Simulation summary

- HfO2 (amorphous, 6.7 surface F per nm²), intact adsorbed CHF3, coverage 0.84 per nm²: r2SCAN on r2SCAN+rVV10 geometries (remark: one small patch, and a learned potential made the glass; the surface is metastable, as it has a lower form) shift of the vacuum level by the adsorbate (relative to the adsorbate-free surface) -0.02 eV
- Cl-terminated Si(100)-(2×1) (one Cl per dimer atom), reacted CH2 (inserted into a surface Si-Si bond), coverage 0.85 per nm²: r2SCAN on r2SCAN+rVV10 geometries (remark: other products may be lower) shift of the vacuum level by the adsorbate (relative to the adsorbate-free surface) -0.14 eV
- α-cristobalite SiO2(101) with 4.9 single silanols per nm², intact adsorbed TaI5, coverage 0.61 per nm²: r2SCAN on r2SCAN+rVV10 geometries shift of the vacuum level by the adsorbate (relative to the adsorbate-free surface) -0.06 eV